Simulation summary

non-crystalline Si$_{3}$N$_{4}$ with 4.3 surface NH$_{2}$ and 4.3 surface NH per square nanometer, reaction N-H* + HfCp(NMe2)3 → N-Hf(C5H5)(NMe2)2* + HNMe2 (HfCp(NMe2)3 = (cyclopentadienyl)tris(dimethylamido)hafnium) at a full inhibitor layer of CF3COOH (bound by CF3COOH + NH2* → C2O2F3* + NH3; 3.4 per nm²), less one molecule per cell,, 1.16 nm² cell, gas at 10 Pa | transition-state theory on r²SCAN+rVV10 (remark: not checked against measurements; an unconfirmed saddle; its edge-sharing tetrahedra may be unusually reactive; one patch of a glass that a learned potential made; the slab has a lower form; with estimated vibrations) | Arrhenius activation energy at 250 °C, relative to the adsorbed state: 1.55 eV | log10 of the forward prefactor in s⁻¹ at 250 °C, with the adsorbed state as the initial state: 8.8 | log10 of the first-order rate constant for reaction of the adsorbed species, in s⁻¹, at 250 °C: -6.1 | base-10 logarithm of the reverse rate coefficient in s⁻¹ at 250 °C: 10.7 | log10 of the reactive uptake coefficient at 250 °C: -16.4
amorphous SiO2 with 4.1 OH per nm², reaction O-H* + Hf(MeCp)2Me2 → O-Hf(MeCp)2Me* + CH4 (Hf(MeCp)2Me2 = dimethylbis(methylcyclopentadienyl)hafnium) at a full inhibitor layer of acetic acid (bound by AcOH + OH* → C2H3O2* + H2O; 3.4 per nm²), less one molecule per cell,, 1.45 nm² cell, gas at 10 Pa | transition-state theory on ωB97M-V//r²SCAN+rVV10 (remark: not checked against measurements; an unconfirmed saddle; one patch of a glass that a learned potential made; the slab has a lower form; with estimated vibrations) | Arrhenius activation energy at 250 °C, relative to the adsorbed state: 0.71 eV | log10 of the first-order rate constant for reaction of the adsorbed species, in s⁻¹, at 250 °C: 4.4 | base-10 logarithm of the reverse rate coefficient in s⁻¹ at 250 °C: -12.3 | log10 of the reactive uptake coefficient at 250 °C: -6.5
bare W(110), reaction HfCl4 → HfCl3* + Cl* at a full inhibitor layer of trimethylamine (bound by NMe3 → C3H8N* + ½ H2; 3.4 per nm²), 1.48 nm² cell, gas at 10 Pa | transition-state theory on optB88-vdW//r²SCAN+rVV10 (remark: not checked against measurements; from a constrained structure, not a true saddle; the inhibitors move aside, over an unknown barrier; the top may be a constrained point on the way into the layer; with estimated vibrations) | Arrhenius activation energy at 250 °C, relative to the adsorbed state: 0.27 eV | log10 of the first-order rate constant for reaction of the adsorbed species, in s⁻¹, at 250 °C: 9.5 | base-10 logarithm of the reverse rate coefficient in s⁻¹ at 250 °C: 7.2 | log10 of the gross forward rate per site in s⁻¹ at 250 °C, not corrected for the reverse reaction: 1.5
amorphous Al2O3 with 7.2 OH per nm², reaction [C6H5O]* + MoCl5 → Cl* + [C6H5O]MoCl4 at a full inhibitor layer of phenol (bound by phenol + OH* → C6H5O* + H2O; 3.6 per nm²), 1.11 nm² cell, gas at 10 Pa | transition-state theory on rev-vdW-DF2//r²SCAN+rVV10 (remark: not checked against measurements; from a constrained structure, not a true saddle; one patch of a glass that a learned potential made; the constraint may raise the top; the products lie above the transition state; the slab has a lower form; with estimated vibrations) | Arrhenius activation energy at 400 °C, relative to the adsorbed state: 0.96 eV | log10 of the first-order rate constant for reaction of the adsorbed species, in s⁻¹, at 400 °C: 3.2 | log10 of the reactive uptake coefficient at 400 °C: -9.8
a-HfO$_{2}$ slab with 6.7 surface OH per nm², reaction O-H* + HfCp(NMe2)3 → O-Hf(C5H5)(NMe2)2* + HNMe2 (HfCp(NMe2)3 = (cyclopentadienyl)tris(dimethylamido)hafnium) at a full inhibitor layer of methanesulfonic acid (bound by MeSO3H + OH* → CH3SO3* + H2O; 4.2 per nm²), less one molecule per cell,, 1.19 nm² cell, gas at 10 Pa | transition-state theory on rev-vdW-DF2//r²SCAN+rVV10 (remark: not checked against measurements; a spectator ligand has slipped on or left its metal; an unconfirmed saddle; one patch of a glass that a learned potential made; the reference layer relaxed to a lower form; with estimated vibrations) | Arrhenius activation energy at 250 °C, relative to the adsorbed state: 1.50 eV | log10 of the first-order rate constant for reaction of the adsorbed species, in s⁻¹, at 250 °C: -6.4 | log10 of the reactive uptake coefficient at 250 °C: -20.9
Ru (0001), bare, reaction SiMe2(C2H4CF3)(NMe2) → C7H15F3NSi* + H* (by C-H scission; SiMe2(C2H4CF3)(NMe2) = (dimethylamino)dimethyl(3,3,3-trifluoropropyl)silane), 1.01 nm² cell, gas at 10 Pa | transition-state theory on r²SCAN+rVV10 (remark: this method missed its lab check on sticking probabilities; crowded by its periodic images) | Arrhenius activation energy at 250 °C, relative to the adsorbed state: 0.19 eV | log10 of the forward prefactor in s⁻¹ at 250 °C, with the adsorbed state as the initial state: 12.3 | log10 of the first-order rate constant for reaction of the adsorbed species, in s⁻¹, at 250 °C: 10.5 | base-10 logarithm of the reverse rate coefficient in s⁻¹ at 250 °C: 2.6 | log10 of the reactive uptake coefficient at 250 °C: 0.0
clean TiN(100) surface, reaction [C4H9O3P]H* + Ru(EtCp)2 → [C4H9O3P]Ru(EtCp)* + EtCpH (Ru(EtCp)2 = bis(ethylcyclopentadienyl)ruthenium) at a full inhibitor layer of butylphosphonic acid (bound by BuPO3H2 → PC4H10O3* + ½ H2; 5.6 per nm²), 1.78 nm² cell, gas at 10 Pa | transition-state theory on optB88-vdW//r²SCAN+rVV10 (remark: not checked against measurements; from a constrained structure, not a true saddle; its electronic state is in doubt; with estimated vibrations) | Arrhenius activation energy at 250 °C, relative to the adsorbed state: 9.19 eV | log10 of the first-order rate constant for reaction of the adsorbed species, in s⁻¹, at 250 °C: -75.1